[r²SCAN] PrCrGe3 [P63/mmc], (20-21) surface: surface energy = 1.0 J/m2